Task: estimate the PBEsol ΔSCF on r²SCAN+rVV10 geometries result for a C atom (bonded to 3 H and Si; one of 3 alike) of intact adsorbed SiHMe3 on F-terminated amorphous HfO2 (6.7 F nm⁻²) (at a coverage of 0.84/nm²) (remark: its lab check passed, but had no case like this; one small patch, and a learned potential made the glass; the surface is metastable, as it has a lower form).
Answer: C 1s core ionization energy (relative to the vacuum level of the surface with no adsorbate, calibrated using one experimental peak) 289.86 eV

Task: estimate the PBEsol ΔSCF on r²SCAN+rVV10 geometries result for a C atom (in C4H10AlO; bonded to H, O and 2 C) of the adsorbed product of the step AlMe2(OiPr) → AlMe(OiPr)* + Me* on clean (100)-oriented TiN surface (at a coverage of 0.86/nm²) (remark: its lab check passed, but had no case like this; the program warned about the relaxation's electronic state; the product may have lower forms; the hole is probably overscreened in this small cell).
Answer: C 1s core-level binding energy relative to EF (calibrated against one experimental peak) 287.43 eV

Q: What does HSE06 ΔSCF on r²SCAN+rVV10 geometries give for a C atom (in C2HCoO2; bonded to O and Co; one of 2 alike) of the adsorbed product of the step Si-H* + CoCp(CO)2 → Si-Co(CO)2* + CpH on H/Si(100)-(2×1) (1 ML, one H per dimer atom) (at a coverage of 0.85/nm²) (remark: its lab check passed, but had no case like this; the product may have lower forms; less sure, as electrons probably drifted into a level that the hole pulls down)?
A: The C 1s core ionization energy (relative to the vacuum level of the surface with no adsorbate, calibrated using one experimental peak) is 291.33 eV.

Q: What does PBEsol ΔSCF on r²SCAN+rVV10 geometries give for a C atom (bonded to 2 N, and to Co of the surface) of intact adsorbed 1,3-dimethylimidazol-2-ylidene on bare Co(0001) (coverage 1.19 per nm²) (remark: its lab check passed, but had no case like this)?
A: The C 1s core-level binding energy relative to EF (calibrated against one experimental peak) is 285.71 eV.